First-principles data

formula	symmetry	system	method	remark	result
Nb₈Mn	I4/mmm, no. 139	-	HSE06	-	average volume per atom 17.0 A^3/atom
CF4	C2/c	-	r2SCAN+D3(BJ)	-	me* 0.67 m_e
TeSe₂	C2, no. 5	-	r2SCAN+rVV10	-	formation energy -0.01 eV per atom
NbCo₂Ir	Fm3̄m, no. 225	-	AM05+SOC	-	electronic density of states near the Fermi level (within about 0.2 eV) 2.045 states/eV per atom; maximum site-projected spin moment 1.027 μB; largest single-atom μ_orb (magnitude) 0.139 μB
C18H10Cl2P2O4	P21/c	-	r2SCAN+D3(BJ)	without LO-TO splitting	highest Γ-point phonon frequency 3425 1/cm
LaPt₄Al₂	I4/mmm, no. 139	-	BEEF-vdW	-	formation energy -0.96 eV per atom
Pb2SeTe	Imma	-	r2SCAN+rVV10	doubtful: it includes the strain energy of another functional's geometry	ΔE vs. P4/mmm order -15.11 meV atom⁻¹
GeHfS2Te2	P-3m1	-	BEEF-vdW	-	average volume per atom 25.7 A^3/atom
ScSb₃Se₄Te₂	-	isolated sheet	PBEsol	-	orientationally averaged effective hole mass (harmonic average) 0.582 m_e
PdCo₃	P6₃/mmc, no. 194	parallel spin alignment	r2SCAN	-	average volume per atom 11.9 A^3/atom
B2 barium selenide	-	-	PBEsol	-	orientationally averaged effective hole mass (harmonic average) 0.340 m_e
C₃₁H₁₉N₃	Cc, no. 9	(001) in-plane biaxial strain of -1.5%	rVV10	-	orientationally averaged effective hole mass (harmonic average) 3.854 m_e; E_strained − E_unstrained 0.110 meV atom⁻¹; mean in-plane stress (negative in compression) -0.154 GPa